When the (100) surface of β-RbCrCl₃ (space group C2/m) (film thickness 12.0 Å) is calculated with HISS (remark: not the ground state; doubtful: it includes the strain energy of another functional's geometry), the surface energy per unit area is 0.11 J/m2.
When Ru at the Ge position (Ru(Ge)) in trigonal GeBi₄Te₇ (space group P3̄m1) (1/4 substitution) is calculated with hybrid DFT (HSE06), the calculated largest spacing between adjacent energy levels near the Fermi level is 0.907 eV and the calculated energy gap between occupied and unoccupied states is 0.907 eV. In the lab, undoped GeBi4Te7 (P-3m1) shows a band gap of 0.21 eV (electrical resistivity).